DFT results

At the HSE06 on r2SCAN+rVV10 geometries level, polar o-Hf0.5Zr0.5O2 with 6.25% of the cations replaced by Al and 1.56% of the O sites left vacant as compensation (-1% biaxially strained (111) film, disorder represented by a single Hf15Zr15Al2O63 SQS, concerted polarization flip, polar and spacer layers exchanging roles) shows a calculated E_gap (at the transition state) of 5.18 eV. At the harmonic transition-state theory on RPBE//rev-vdW-DF2 level, the dissociation of SiH2N(C(CH3)(NCH(CH3)2))(CH(CH3)2)* into iPr-amd* and SiH2* on Ni-terminated δ-Ni2Si(100) (b < a < c setting) (iPr-amd: N,N'-diisopropylacetamidinate) shows a 200 °C forward rate constant, log10(k/s⁻¹) of 7.3, a 300 °C forward rate constant, log10(k/s⁻¹) of 8.2, a 400 °C forward rate constant, log10(k/s⁻¹) of 8.8 and a log10 of the backward rate constant in site⁻¹ s⁻¹ at 300 °C and unit coverages of 9.3.